Calculated properties

D019 MoIr<sub>3</sub>, -1.5% biaxial strain in the (0001) plane by HSE (remark: doubtful: the average over energy may be far from the value at the Fermi level itself, and can even change the other way) -> average DOS within approximately ±0.2 eV of the Fermi level 0.480 states/eV per atom
CdPt5Pd2 in I4/mmm, +5.4% shear strain between [001] and [100] by HISS -> average DOS within approximately ±0.2 eV of the Fermi level 0.537 states/eV per atom, τ 3.920 GPa
Ga<sub>3</sub>BN<sub>2</sub>P<sub>2</sub> in P3m1, on the lattice of Al3BN2P2 by HSE -> average DOS within approximately ±0.2 eV of the Fermi level 0.028 states/eV per atom
ScPdLiAl in I-4m2 by BLYP -> average DOS within approximately ±0.2 eV of the Fermi level 0.888 states/eV per atom, avg. Fermi velocity v<sub>F</sub> 2.818 10⁵ m/s